* monoclinic ordered Sr2Mg0.5Zn0.5B2O6 [C2/m]: RPBE (remark: doubtful: it includes the strain energy of another functional's geometry) energy of mixing ΔE_mix (reference states: Sr2MgB2O6 and Sr2ZnB2O6, both in space group C2/m) 1.593 meV per atom